Calculated properties

Task: estimate the SevenNet-l3i5 (machine-learned potential) result for the magnesium zinc selenide MgZnSe2 in P3m1 (uniaxial [0001] strain of +2.25%, laterally clamped).
Answer: energy relative to the unstrained cell 3.515 meV/atom and uniaxial stress, positive in tension 1.954 GPa

Q: What does PBEsol give for the hafnium vanadium titanium oxide HfVTi2O8 in Cmm2 (biaxially strained by -1% in the (100) plane)?
A: The net moment is 0.08 μB per atom.